Computed values

Task: estimate the transition-state theory on r2SCAN+rVV10 result for the reaction Mo(CO)6 → Mo(CO)5* + CO at a full inhibitor layer of CF3COOH (bound by CF3COOH + OH* → C2O2F3* + H2O; 3.6 per nm²), less one molecule per cell, on OH-terminated amorphous Al2O3 (7.2 OH nm⁻²) (1.11 nm² cell, gas at 10 Pa) (remark: not checked against measurements; one patch of a glass that a learned potential made; the slab has a lower form; with estimated vibrations).
Answer: lg(r_net / s⁻¹) per site, competing pathways excluded, T = 150 °C -8.4, lg(r_net / s⁻¹) per site, competing pathways excluded, T = 250 °C -6.7 and lg(r_net / s⁻¹) per site, competing pathways excluded, T = 350 °C -5.5

Task: estimate the r2SCAN+rVV10 result for the band of the O-H stretch of OH bonded to Si (one mode per cell) at the reacting site after the step O-H* + MoO2Cl2 → O-MoO2Cl* + HCl on dimerized Si(100)-(2×1) slab with one Si–OH and one Si–H bond per dimer (all Si–OH on the same side of the row) (1.2 nm² cell) (remark: not checked against measurements; this method's intensities are noisy on Si and Ge, and weak ones by twofold or more; the product may have lower forms).
Answer: surface-normal component of the infrared intensity per cell 23 km/mol

Q: What does a mean-field microkinetic model on RPBE//rev-vdW-DF2 (worse than guessing on published processes) give for thermal-mode ALD of WSi2, step 1 WOF4, step 2 SiH3Cl, on the Si-terminated tetragonal WSi2(112) growth surface (doses: 10 Pa for 2 s then 100 Pa for 10 s, with 5 s purges) (remark: this model missed its lab check; some by-products' volatility is assumed; saturation is unsure, as dense layers rebuild the surface; no growth of WSi2; that may be false, as this functional puts deposition too far uphill; not yet steady)?
A: The net Si growth per cycle at 300 °C is 0.00 atoms/nm² and the net W growth per cycle at 300 °C is 0.00 atoms/nm².

Task: estimate the rev-vdW-DF2 result for MeOH adsorbed on bare Ru(0001) (coverage 0.99 per nm², intact) (remark: the same calculation in r2SCAN+rVV10 missed its lab check).
Answer: electronic adsorption energy ΔE_ads, exothermic negative -0.76 eV

Q: What does PBEsol ΔSCF on r2SCAN+rVV10 geometries give for an O atom (bonded to C and Si, and to W of the surface) of intact adsorbed SiMe3(OMe) on clean W(110) surface (coverage 0.88 per nm²) (remark: its lab check passed, but had no case like this)?
A: The oxygen 1s electron binding energy below the Fermi level after calibration against a single experimental peak is 533.04 eV.

Task: estimate the r2SCAN ΔSCF on r2SCAN+rVV10 geometries result for a Si atom (in C3H9Si; bonded to 3 C, and to Si of the surface) of reacted SiHMe3 (split into C3H9Si (on Si and Ti) and H (on Si and Ti)) on bare C54-TiSi2(001) (coverage 0.64 per nm²) (remark: not checked against measurements; the thin slab distorts; the surface is metastable, as it has a lower form; other products may be lower).
Answer: core-level Si 2p3/2 binding-energy shift (relative to Si bonded to H and 3 C in gaseous SiHMe3, after adding the adsorbate-free surface's work function) -2.04 eV, initial-state part of the Si 2p3/2 shift (relative to Si bonded to H and 3 C in gaseous SiHMe3, after adding the adsorbate-free surface's work function) 0.72 eV and final-state (screening) part of the Si 2p3/2 shift (relative to Si bonded to H and 3 C in gaseous SiHMe3, after adding the adsorbate-free surface's work function) -2.76 eV

Q: What does RPBE//rev-vdW-DF2 give for CH4* formation via H* + Pt(CH3)* → CH4* + Pt* on silicon-terminated PtSi(011) (axis convention b < a < c) (remark: the saddle is only one stage's, and another may be higher; DFT didn't follow the whole path)?
A: The E_TS − E_IS, with the reactants adsorbed separately as the initial state is 0.90 eV.

Task: estimate the r2SCAN ΔSCF on r2SCAN+rVV10 geometries result for a C atom (bonded to H, O and 2 C) of intact adsorbed iPrOH on bare cubic TaN(100), distorted (coverage 0.65 per nm²) (remark: not checked against measurements; the thin slab distorts; the surface is metastable, as it has a lower form; the slab is probably too thin, so it may be 0.4 eV off; the hole is probably overscreened in this small cell).
Answer: core-level C 1s binding-energy shift (relative to C bonded to H, O and 2 C in gaseous iPrOH, after adding the adsorbate-free surface's work function) -1.13 eV and final-state (screening) part of the C 1s shift (relative to C bonded to H, O and 2 C in gaseous iPrOH, after adding the adsorbate-free surface's work function) -2.38 eV

Q: What does rev-vdW-DF2 give for TiN(111) with 1 ML O on the next N sites, H on 1/3 of the O, and adsorbed CO (coverage 1.08 per nm², intact) (remark: not checked against measurements; an idealized termination)?
A: The electronic adsorption energy ΔE_ads, exothermic negative is -0.24 eV.

Q: What does TASK give for an As dangling bond (backed by one Al, one Ga and one In) with added F near the interface of Al2O3 on As-terminated In0.5Ga0.5As(001) (0.8 Å into the In0.5Ga0.5As from interface 2, the lower As-terminated (001) face of In0.5Ga0.5As against Al2O3) (remark: one site in one model; shallow levels aren't counted; a lower structure may be missing; the passivant doesn't stay bonded at the defect; the defect moves or rebonds away from this site)?
A: The stable charge state q at E_F = E_V (In0.5Ga0.5As) is -1 e and the lowest-energy charge state with the Fermi level at the In0.5Ga0.5As CBM is -2 e.

Task: estimate the r²SCAN result for a freestanding (111) thin film (t = 3.92 nm) of copper (Cu) (space group Fm-3m) (19 atomic layers) (remark: this method missed its lab check on elements' work functions).
Answer: Φ 4.82 eV

Q: What does RPBE//r2SCAN+rVV10 give for the ligand transfer F* + BCl3 → Cl* + BFCl2, which hands Cl to a top Al atom (originally bonded to 5 F) on (01-12) surface of α-AlF3 at its pentacoordinate site (1.92 nm² cell) (remark: r2SCAN+rVV10 missed its lab check on barriers; a lower path may exist; the ligand ends on another atom; the saddle may be that of another motion)?
A: The overall activation energy with desorption included, taken as the largest climb from any state to a later one is 0.63 eV.